First-principles data

Formula  Symmetry  Functional  Remark  Formation energy [eV per atom]  experimental value
Cu3Mn  R-3m, no. 166  HSE06  not the ground state  0.08  -
β-V2N  P-31m, no. 162  HSE06  -  -1.09  formation enthalpy = -264.5 kJ/mol (298 K)
Sc2Pt4ZnCd  Cmmm, no. 65  r²SCAN  -  -0.99  -
Cs2NaTa3O9  P-3m1, no. 164  r2SCAN+D3(BJ)-ATM  -  -2.72  -
ScAg5  P4/mmm, no. 123  HSE06  doubtful: it includes the strain energy of another functional's geometry  -0.10  -
LiMgSb  P6_3mc, no. 186  PBEsol  -  -0.50  -
KLi2Sb  R-3m, no. 166  r²SCAN  -  -0.70  -
CuHg2ScTe4  Cm, no. 8  PBEsol  -  -0.34  -
Cu2InBTe2Se2  P1, no. 1  optB88-vdW  doubtful: it includes the strain energy of another functional's geometry  -0.12  -
SnGe4SSe4  R3m, no. 160  SevenNet-l3i5 (machine-learned potential)  -  -0.27  -
LaAg3Ga  I4mm, no. 107  r²SCAN  -  -0.28  -
BaGa4  I4/mmm, no. 139  PBEsol  -  -0.49  -
MgSc2Ta  Cmmm, no. 65  PET-MAD-S 1.6 (machine-learned potential)  -  0.04  -
B2 TiAl  Pm-3m, no. 221  PBEsol  -  -0.27  TiAl (P4/mmm): formation enthalpy = -75 kJ/mol
Zn7SeS5Te  Cm, no. 8  PBEsol+D3(BJ)  doubtful: it includes the strain energy of another functional's geometry  -0.72  -
TiWSSe3  P3m1, no. 156  rVV10  -  -0.79  -
Sr3STe2  P-3m1, no. 164  PBEsol  -  -1.87  -
AlNb2C2  Immm, no. 71  r2SCAN+SOC  -  -0.31  -
In2SnS  R-3m, no. 166  LDA  doubtful: it includes the strain energy of another functional's geometry  -0.21  -
LuInOS  Cmme, no. 67  r2SCAN+D3(BJ)  -  -2.06  -
MgZn2O3  Imm2, no. 44  LDA  doubtful: it includes the strain energy of another functional's geometry  -2.09  -
Hf2Zr2Se3S2Te3  Pm, no. 6  r2SCAN+D3(BJ)-ATM  -  -1.43  -
PdAuIn2  P4/mmm, no. 123  LDA  -  -0.32  -
K2ZnGeCl6  R3, no. 146  HSE06  -  -1.48  -
Ta3MoW4  Cmmm, no. 65  OFR2  doubtful: it includes the strain energy of another functional's geometry  -0.09  -
Cd3Zn3O2Te4  Cm  r²SCAN  -  -0.59  -
Pb4HgS5  I4, no. 79  HSE06  -  -0.45  -
Mg6SnO8  Fm-3m, no. 225  PBEsol+D3(BJ)  -  -2.66  -
Ca2CuO2F2  I4/mmm  vdW-DF2  -  -2.93  -
D1a MoNi4  -  LDA  -  -0.13  -
TaNiGa  I4mm  r2SCAN+rVV10  -  -0.31  -
MoGaN2  P3m1  RPA@r2SCAN  -  -0.13  -